r²SCAN+U run on NaV3O8 (C2/c) finished: total magnetic moment per atom = 0.00 μ_B/atom
r²SCAN+rVV10 run on Tl4SiS4 (Cc) finished: total magnetic moment per atom = 0.00 μ_B/atom
r²SCAN run on Rb2CdO2 (Ibam, #72) finished: total magnetic moment per atom = 0.00 μ_B/atom
r²SCAN+U run on Tl2MnF6 (P-3m1, #164) (remark: the magnetic order is undecided) finished: total magnetic moment per atom = 0.33 μ_B/atom
r²SCAN run on NaAlB2O5 (Cc, #9) finished: total magnetic moment per atom = 0.00 μ_B/atom
r²SCAN run on Rh2IrPt (P-3m1) finished: total magnetic moment per atom = 0.00 μ_B/atom
r²SCAN+D4 run on (C4H8Se2)(C2I2) (C2/m, #12) finished: total magnetic moment per atom = 0.00 μ_B/atom
r²SCAN run on Li4Fe6O11 (C2/m, #12) finished: total magnetic moment per atom = 0.00 μ_B/atom
r²SCAN0 run on cubic K2SiF6 (Fm-3m) finished: total magnetic moment per atom = 0.00 μ_B/atom
r²SCAN run on Na3LiCo2O6 (P1, #1) finished: total magnetic moment per atom = 0.00 μ_B/atom
r²SCAN run on Fe4NiP (P4/mcc, #124) finished: total magnetic moment per atom = 1.86 μ_B/atom
r²SCAN+rVV10 run on AsPO4 (Pnma) finished: total magnetic moment per atom = 0.00 μ_B/atom
PBE run on EuBeSbH (P4/nmm, #129) finished: total magnetic moment per atom = 1.74 μ_B/atom
r²SCAN+rVV10 run on Pb2PdCl6 (P-1, #2) finished: total magnetic moment per atom = 0.00 μ_B/atom
r²SCAN run on BiTiRuO6 (P312) finished: total magnetic moment per atom = 0.00 μ_B/atom
r²SCAN run on Ag3BCl6 (C2/m, #12) finished: total magnetic moment per atom = 0.00 μ_B/atom
r²SCAN+rVV10 run on CsAlI4 (I-4) finished: total magnetic moment per atom = 0.00 μ_B/atom
r²SCAN+rVV10 run on KLi2DyI6 (R3, #146) (remark: 4f moments left out) finished: total magnetic moment per atom = 0.00 μ_B/atom
PBEsol run on LaRh3B2 (P6/mmm, #191) finished: total magnetic moment per atom = 0.00 μ_B/atom
r²SCAN run on zircon-type LuPO4 (I41/amd) finished: total magnetic moment per atom = 0.00 μ_B/atom
HSE06 run on Pb2ZnF6 (Cm, #8) finished: total magnetic moment per atom = 0.00 μ_B/atom
r²SCAN+rVV10 run on ArFe2F6 (Fd-3m, #227) finished: total magnetic moment per atom = 0.00 μ_B/atom
r²SCAN+rVV10 run on Li2MgSiS4 (Pmn2_1, #31) finished: total magnetic moment per atom = 0.00 μ_B/atom
r²SCAN+rVV10 run on NaNiF4 (P2_1/c, #14) (remark: the magnetic order is undecided) finished: total magnetic moment per atom = 0.17 μ_B/atom